LDA gives α-In₂Se₃-type monolayer AlGaSe₃ (Se-Al-Se-Ga-Se, bottom to top) (the polar form is the one with its fourfold metal below, in a form with sixfold metals and the middle anion off-centre, on its own relaxed lattice) (remark: not checked against measurements) an energy relative to the polar form of -139.50 meV per 5-atom cell.
PBEsol ΔSCF on r2SCAN+rVV10 geometries gives a surface N atom (bonded to 2 Si, and to In of the adsorbate; level with the adsorbate-free surface's top heavy atom; one of 2 alike) beside reacted InMe3 (split into CH3In (on N) and 2 × CH3 (on Si)) on bare (10-10)-oriented β-Si₃N₄ surface (θ = 0.76 nm⁻²) (remark: its lab check passed, but had no case like this; other products may be lower) a core-level N 1s binding energy (from the vacuum level of the adsorbate-free surface, calibrated to one measured line) of 402.64 eV and a core-level N 1s binding-energy shift (relative to the substrate's own line) of -1.02 eV.
RPBE ΔSCF on r2SCAN+rVV10 geometries predicts that a C atom (bonded to 3 H and N; one of 2 alike) of intact adsorbed SiMe3(NMe2) on bare Ta(110) surface (θ = 0.81 nm⁻²) (remark: its lab check passed, but had no case like this) has a core-level C 1s binding energy (from the Fermi level, calibrated to one measured line) of 285.81 eV.
HISS gives a silicon dangling bond back-bonded to three nitrogen atoms near the interface of Si₃N₄ on polar Al₀.₂₅Ga₀.₇₅N faces (1.0 Å into the amorphous Si3N4 from interface 2, the N face, (000-1), of Al0.25Ga0.75N against Si3N4, total charge 0, reaction: Si-H + H2O → Si-OH + H2) (remark: one path at one site in one model; not checked against measurements) a forward barrier of 1.96 eV, a reverse barrier of 1.63 eV and a reaction energy (final less initial state) of 0.33 eV.
optB88-vdW predicts that moly disulfide (P6₃/mmc) (2H, (0001)[2-1-10] shear, all other stress components relaxed) (remark: not checked against measurements) has an engineering shear strain at the peak stress of 7.0 %.
HSE06 on r2SCAN geometries predicts that an O atom (bonded to 3 In and 1 Zn at 2.09 to 2.24 Å) in amorphous In-Ga-Zn oxide (In:Ga:Zn = 2:3:1) (defect-free, quenched sample 7) (remark: such values missed their lab check; a learned potential made the glass) has a quadrupole coupling C_Q of ¹⁷O of -4.05 MHz.
r²SCAN gives a Ga atom (bonded to 5 O at 1.86 to 2.08 Å) in amorphous In-Ga-Zn-O (In:Ga:Zn = 1:2:1) (quenched structure 5, no defects) (remark: such values missed their lab check; a learned potential made the glass) a quadrupole coupling C_Q of ⁷¹Ga of -15.8 MHz and a field-gradient asymmetry η of 0.69.
rev-vdW-DF2 gives Al(CH3CH(CH2)CH3)Br2 adsorbed on Al-terminated D023-ZrAl3(110) (remark: this method missed its lab check on binding energies) a harmonic free energy of adsorption at 10 Pa (200 °C) of -0.79 eV, a harmonic free energy of adsorption at 10 Pa (300 °C) of -0.50 eV and a harmonic free energy of adsorption at 10 Pa (400 °C) of -0.22 eV.
r2SCAN+rVV10 gives monoclinic (P21/c) Hf0.5Zr0.5O2 with Y on 3.12% of the cation sites and F on 1.56% of the anion sites (stress-free, one quasi-random Zr16Hf15YO63F cell) (remark: not checked against measurements) an energy relative to the polar Pca21 phase of -35.6 meV per formula unit.
HSE gives a nearest-neighbor Ta_Zr–Mg_Zr pair in baddeleyite (zirconium(IV) oxide) (charge 0, spin 1/2, about C1 symmetry, nucleus: O with 3 Zr at 2.03 to 2.18 Å, 2.92 Å from the atom with the most spin) (remark: this charge is never the stable one) an isotropic ¹⁷O hyperfine coupling a of -3.91 MHz, an axial ¹⁷O hyperfine coupling b (A∥ = a + 2b) of -4.35 MHz, a quadrupole coupling eQVzz/h of ¹⁷O of -0.89 MHz, a field-gradient asymmetry η of 0.54, a net spin on the atom (in its Voronoi cell) of 0.024 electrons and a net s spin on the atom (in its PAW sphere) of 0.001 electrons.
r2SCAN+rVV10//rev-vdW-DF2 predicts that the reaction Co(acac)3* → Co(CH3C(O)CC(CH3)O)(acac)2* + H* on Co/Si-terminated CoSi2(110) (acac: acetylacetonate) (remark: the same calculation in rev-vdW-DF2 missed its lab check) has an activation barrier from the adsorbed reactant of 0.66 eV and an energy of the transition state relative to the gas-phase reactant of -1.87 eV.
HSE predicts that Rh_Hf in hafnium zirconate (Pc) (polar orthorhombic phase, Hf and Zr in alternate (001) planes, charge +1, spin 1, about C1 symmetry, nucleus: O with 1 Rh at 1.96 Å and 2 Zr at 2.06 to 2.21 Å, 1.96 Å from the atom with the most spin) has a net p spin on the atom (in its PAW sphere) of 0.031 electrons.
r2SCAN-D4//ωB97X-D3(BJ) predicts that the gas-phase ion-pair formation e⁻ + LaCl2(NEt2) → LaCl2⁻ + NEt2⁺ (rearranged) + e⁻ (remark: not checked against measurements) has a thermochemical threshold energy at 0 K of 7.55 eV.
RPBE-D3//r2SCAN+rVV10 predicts that iPrOH adsorbed on amorphous HfO2 with 6.7 F per nm² (coverage 0.84 × 10¹⁴ cm⁻², molecular state) (remark: not checked against measurements; one small patch, and a learned potential made the glass; the surface is metastable, as it has a lower form; a bond of the surface opens) has an adsorption energy (negative if bound) of -1.36 eV.
r2SCAN+rVV10 predicts that S-covered Si(100) at 1.7 S atoms/nm², starting from the clean p(2×2) buckled-dimer surface (in-plane supercell area: 1.18 nm2) (remark: this method missed its lab check on level shifts) has a highest occupied level of the slab's upper half (relative to vacuum) of -5.45 eV and a lowest unoccupied level of the slab's upper half (relative to vacuum) of -4.85 eV.
r²SCAN predicts that an O atom (bonded to 4 Zn; to 5 Zn without the defect; 1.88 Å from the defect) at interstitial H (charge -1; as a hydroxyl; nearest metals Zn at 2.5 Å, Zn at 2.6 Å, Zn at 2.7 Å, Zn at 2.8 Å and Zn at 2.9 Å) in a-GaZnO (Ga:Zn = 1:5) (remark: not checked against measurements; a learned potential made the glass; metals trap two of the electrons, and in HSE06 such forms are almost never as stable as charge +1; includes a lasting rearrangement of the glass; without the cell's charged background, about 0.2 eV higher per unit of positive charge; with the core hole its sign may differ) has an initial-state O 1s binding-energy shift (relative to its element's mean in the defect-free film) of -0.33 eV and an initial-state O 1s binding-energy shift (relative to the same atom without the defect) of 0.16 eV.
harmonic transition-state theory on RPBE//rev-vdW-DF2 predicts that the reaction AlH3(N(CH3)3)* → AlH3* + N(CH3)3* on Rh(111) precovered with 2.5 Me-amd per nm² (1.57 nm² cell, Me-amd: N,N'-dimethylacetamidinate) (remark: no saddle, and the path may rise further; may be too fast, as any rise to the separated fragments isn't counted) has a log10 of the reaction probability per collision from the gas (300 °C, if the layer doesn't block it) of 0.0.
ωB97X-D3(BJ) predicts that the product complex of the gas-phase ligand exchange Cu(iPr-amd) + SiH2I2 → CuI + SiH2IN(C(CH3)(NCH(CH3)2))(CH(CH3)2) (singlet; iPr-amd: N,N'-diisopropylacetamidinate) has an entropy at 298 K and 1 bar relative to the separated reactants of -188.4 J/(mol K), a Cu-I distance (additional bond between the two reactants) of 2.47 Å, a Cu-I Mayer bond order (additional bond between the two reactants) of 0.68 and a total Hirshfeld charge on the first reactant's atoms of 0.40 e.
DD-PBE0 + transition-state theory with r2SCAN prefactors predicts that missing oxygen atom in amorphous In-Sn oxide with an In-to-Sn atomic ratio of 5:1 (average over sites) (remark: a learned potential made the glass; not checked against measurements) has a log10 of the lowest-barrier hop's rate per second (charge +2, the vacancy moves, at 100 °C) of 3.3, a log10 of the lowest-barrier hop's rate per second (charge +2, the vacancy moves, at 250 °C) of 6.0 and a log10 of the lowest-barrier hop's rate per second (charge +2, the vacancy moves, at 400 °C) of 7.5.
r2SCAN ΔSCF gives an O atom (neighbours Ga at 1.83 Å (which has 3 O), Ga at 1.90 Å (4 O), In at 2.15 Å (5 O); 3.0 Å from the defect) at an O vacancy holding one H (charge +1; as H on metal; the missing O was bonded to 3 Ga; nearest metals Ga at 1.9 Å, Ga at 2.2 Å, Ga at 2.5 Å, Ga at 3.4 Å and Ga at 3.4 Å) in a-InGaO (In:Ga = 1:5) (remark: not checked against measurements; a learned potential made the glass; includes a lasting rearrangement of the glass; without the cell's charged background, about 0.2 eV higher per unit of positive charge) a core-level O 1s binding-energy shift (relative to its element's mean in the defect-free film) of -0.23 eV.
dielectric-dependent range-separated hybrid r2SCAN predicts that an adatom of S on free-standing monolayer InSe (remark: the same atoms are lower as another defect; such values missed their lab check) has a transition level above valence band (0/-1) of 3.19 eV, a transition level below conduction band (0/-1) of -0.01 eV and a transition level relative to the vacuum level (0/-1) of -3.75 eV.
r2SCAN on r2SCAN+rVV10 geometries predicts that an Al atom (in AlBr2; bonded to 2 Br, and to 3 O of the surface) of the adsorbed product of the step O-H* + AlBr3 → O-AlBr2* + HBr on hydroxylated α-Al₂O₃(0001) slab carrying 15.3 bridging OH groups per square nanometer of surface (θ = 0.73 nm⁻²) (remark: the product may have lower forms) has a Bader charge of Al (ground state) of 2.44 e, a Bader charge of Al (with the core hole, counting its charge) of 2.58 e and an adsorbate's gain of Bader electrons with the core hole (which overstates the charge transfer) of 0.34.
RPBE predicts that CdTe (F-43m) (in tension along [211], other stresses relaxed) has a true tensile stress (at 1% tensile strain) of 0.36 GPa, a true tensile stress (at 2.5% tensile strain) of 0.87 GPa, a true tensile stress (at 5% tensile strain) of 1.76 GPa, a true tensile stress (at 7.5% tensile strain) of 2.58 GPa, a true tensile stress (at 10% tensile strain) of 3.30 GPa and a true tensile stress (at 12.5% tensile strain) of 3.89 GPa.
r2SCAN-D4//ωB97X-D3(BJ) gives the protonolysis reaction TiI₄ + CH₃C(O)OH → Ti(CH₃C(O)O)I3 + HI in the gas phase (remark: the same calculation in ωB97M-V missed its lab check on activation energies) an activation enthalpy at 298 K (from separated reactants, singlet path) of 14.2 kJ/mol.